Simulation summary

Calculations on In at the Cd position (InCd) in cadmium diarsenide [I4₁22] (1 in 8) with PBE+D3(BJ) (remark: doubtful: it includes the strain energy of another functional's geometry) yield a substitution energy of 0.22 eV.